Computed values

compound; space group; system; theory; remark; formation energy [eV/atom]
Ta2NbVC3; Cm; -; r2SCAN meta-GGA; -; -0.71
In3AsSb2; Cm; -; HSE06 hybrid DFT; doubtful: it includes the strain energy of another functional's geometry; 0.00
TaNbCN; R-3m; -; TPSS; doubtful: it includes the strain energy of another functional's geometry; -0.89
YTiNbIr2; I-4m2; -; vdW-DF-cx; doubtful: it includes the strain energy of another functional's geometry; -0.66
Fr2NaLiS2; P-4m2; -; r2SCAN meta-GGA; -; -1.27
Ti2Cr2C3N; R-3m; -; vdW-DF2; -; -0.59
MnCo2Cu4Pt; Fmm2; -; MACE-MPA-0 (machine-learned potential); -; 0.05
Sr4CaO5; I4/m; -; AM05; doubtful: it includes the strain energy of another functional's geometry; -2.73
W3TaS2Se4Te2; P3m1; P3m1 order with 8% unlike pairs; mBEEF; doubtful: it includes the strain energy of another functional's geometry; -0.46
LiNiI4; P2/m; -; DFT-LDA; doubtful: it includes the strain energy of another functional's geometry; -0.76
H8Ni3P2O12; P21/c; -; DFT (PBEsol); -; -1.36
BaLi4Sb2; R-3m; -; HSE06 hybrid DFT; doubtful: it includes the strain energy of another functional's geometry; -0.90